Computed values

Cu3NiF6 [P-1] by r2SCAN+U (remark: without LO-TO splitting) => maximum zone-center phonon frequency (no LO-TO splitting) 508 cm-1